First-principles data

orthorhombic Sc₂PdAuAg₂ [Amm2] / GGA-PBEsol / density of states within about 0.4 eV of the Fermi level: 0.464 states/eV per atom / highest zone-centre vibration of the computed cell: 246.5 cm⁻¹ / energy of mixing from ScAuAg and ScPdAg in the I4mm structure: -2.406 meV/atom
antimonselite (Sb₂Se₃) / HSE06+D3 / longest distance from Sb to its first shell of neighbours: 2.972 Å
trigonal Mg₅ZnTe₆ [P3̄1m], -2% strain applied along the [0001] axis / SG4 / volume: 24.8 Å³/atom
rhombohedral CuGeAsTe [R3m] / SevenNet-0 (machine-learned potential) / volume: 25.3 Å³/atom
Ga3AlPAs3 [R3m], -2.4% biaxial strain in the (11-20) plane / PET-OMAD-S (machine-learned potential) / lowest optical phonon at the zone centre (negative if imaginary): 43.17 cm⁻¹
CsCl-type RhMn, with the lattice vectors of RhGa / HSE12s (remark: without LO-TO splitting) / highest zone-center phonon: 266 cm-1
rhombohedral NiCN₂ [R3̄m] / r2SCAN meta-GGA / formation energy: 0.02 eV/atom
orthorhombic Ni₅Al [Cmmm], -1.5% strain applied along the [001] axis / MS-B86bl / density of states within about 0.2 eV of the Fermi level: 0.721 states/eV per atom / spin polarisation near the Fermi level: -44.97 % / largest spin moment on one atom: 0.481 μB